Calculated properties

r2SCAN meta-GGA run on CuAlS2 in R-3m finished: ε_∞ (isotropic average) = 6.278, n_∞ (orientational average) = 2.506 [measured: CuAlS2 (chalcopyrite, I-42d): refractive index = 2.4]
PET-OMat-S+D3(BJ) (machine-learned potential) run on Ag1 Ga1 Se4 Zn2 in I-42m, +2.4% uniaxial strain along [110], other dimensions held finished: E_strained − E_unstrained = 4.013 meV per atom, σ_uniaxial (tensile > 0) = 2.243 GPa
SG4 run on Al7 Ir1 in Cmmm finished: atomic volume = 15.1 Å^3/atom
WC run on LaSeF in R-3m finished: hole eff. mass (directional harmonic avg.) = 0.728 m_e
r2SCAN meta-GGA run on Mg1 N2 Zr1 in R-3m, +2% biaxial strain in the (0001) plane finished: out-of-plane strain ε_⊥ for the (0001) orientation = -0.738 %
r²SCAN+rVV10 run on Bi1 In1 Sb2 Se6 in Cm finished: calculated smallest direct gap = 0.871 eV
DFT (PBEsol) run on ordered Zr0.5Ti0.25Hf0.25N in P3m1 finished: near-Fermi-level density of states (DOS, window half-width ≈ 0.2 eV) = 0.284 states/eV per atom, G_VRH = 155.7 GPa, Hill-averaged Young's modulus = 391.8 GPa, elastic stiffness constant C11 = 516.1 GPa, elastic stiffness constant C12 = 148.8 GPa, elastic stiffness constant C13 = 132.4 GPa
r2SCAN meta-GGA run on MoCoPt2 in Cmcm finished: density ρ = 15.87 g cm⁻³, average nearest-neighbour interatomic distance = 2.674 Å, a = 5.376 Å, cell parameter along the b axis = 9.672 Å, lattice constant c = 4.388 Å, average distance from Co to its 12 nearest neighbors = 2.712 Å
optB88-vdW run on Al1 Au2 in Fm-3m finished: near-Fermi-level density of states (DOS, window half-width ≈ 0.2 eV) = 0.341 states/eV per atom, mean Fermi speed = 12.76 10⁵ m/s
LDA+SOC run on SrCaSb in I4/mmm, at 2 GPa finished: calculated E_gap = 0.00 eV
r2SCAN meta-GGA run on Mg1 Na2 S4 Si1 in I-42m finished: a = 7.193 Å, lattice constant c = 6.246 Å, density ρ = 2.329 g cm⁻³, average nearest-neighbour interatomic distance = 2.395 Å, average distance from Na to its 14 nearest neighbors = 3.251 Å
PET-MAD-S 1.6 (machine-learned potential) run on RaN2 in C2/c finished: softest optical mode frequency at q = 0 (negative if unstable) = 25.77 cm⁻¹
r2SCAN meta-GGA run on C1 N3 Nb1 W3 in P3m1 finished: near-Fermi-level density of states (DOS, window half-width ≈ 0.2 eV) = 0.372 states/eV per atom
r2SCAN meta-GGA run on ordered In1.5Al1.5NSb2 in P3m1 finished: atomic volume = 25.2 Å^3/atom
r2SCAN meta-GGA run on CsRb2Au3Bi2 in R-3m (remark: without LO-TO splitting) finished: highest Γ-point phonon frequency = 157 cm⁻¹
PET-OMat-S (machine-learned potential) run on wurtzite BeTe in P63mc, +0.75% biaxial strain in the (11-20) plane finished: isotropic average of the lattice thermal conductivity tensor at 300 K = 57.65 W m-1 K-1, lattice thermal conductivity perpendicular to the c axis at 300 K = 58.67 W m-1 K-1, lattice thermal conductivity in the c direction at 300 K = 55.60 W m-1 K-1, isotopically pure lattice thermal conductivity κ_pure at 300 K, averaged over x, y and z = 109.2 W m-1 K-1
AFQMC run on As3 B1 Ga1 In1 in Cm finished: cohesive energy = 3.561 eV atom⁻¹
r2SCAN meta-GGA run on Ga2AlNP2 in I-4m2, -1.2% biaxial strain in the (001) plane finished: E_strained − E_unstrained = 2.703 meV per atom, average in-plane stress (σ_xx + σ_yy)/2 (tensile > 0) = -2.179 GPa
DFT (PBEsol) run on Nb1 Ru2 Ta2 W1 in Cmmm, at 5 GPa finished: atomic volume = 15.5 Å^3/atom
r2SCAN meta-GGA run on Li1 Nb1 Rh1 Tl1 in F-43m finished: formation energy per atom = -0.22 eV atom⁻¹
r²SCAN+SOC run on Al1 Ru3 Ti2 in P4/mmm finished: atomic volume = 14.0 Å^3/atom
HSE06 hybrid DFT run on B2 Ba1 Ir1 Rh1 in F222 finished: near-Fermi-level density of states (DOS, window half-width ≈ 0.4 eV) = 0.173 states/eV per atom
HSE06 hybrid DFT run on As2 Ga2 In1 P1 in Cm finished: calculated E_gap = 0.76 eV
r2SCAN meta-GGA run on Cd1 F1 O2 Sb1 in P2_1/m, -0.5% biaxial strain in the (100) plane finished: calculated smallest direct gap = 2.613 eV
PET-OMat-S (machine-learned potential) run on Ge2Si in I41/amd finished: atomic volume = 22.5 Å^3/atom
GFN1-xTB (tight binding) run on In5As4Sb in R3m, at 1.5 GPa finished: atomic volume = 28.6 Å^3/atom
DFT (PBEsol) run on Ti1 Zn1 in P-6m2 finished: c-axis resistivity scaling figure of merit (ρ_0λ) = 29.87 10⁻¹⁶ Ω m²
r2SCAN meta-GGA run on Al1 Co1 Ir1 Ti1 in Pmmm, on the lattice of TiCoNiAl finished: average nearest-neighbour interatomic distance = 2.493 Å, ⟨d⟩ from the Ir site to its 14 NNs = 2.686 Å
vdW-DF3-opt1 run on Cd1 Cu1 Sr2 in R3m finished: formation energy per atom = -0.15 eV atom⁻¹
r2SCAN meta-GGA run on C1 Nb2 Pb1 in P6_3/mmc, on the lattice of Nb2GaC (remark: without LO-TO splitting) finished: highest Γ-point phonon frequency = 719 cm⁻¹
HSE06 hybrid DFT run on Fe4 Ru1 Ta1 in F-43m (remark: doubtful) finished: softest optical mode frequency at q = 0 (negative if unstable) = 147.7 cm⁻¹
r²SCAN+SOC run on Au1 Mg1 Zn1 Zr1 in F-43m, on the lattice of MgZrAuAg finished: near-Fermi-level density of states (DOS, window half-width ≈ 0.2 eV) = 0.387 states/eV per atom, mean Fermi speed = 5.935 10⁵ m/s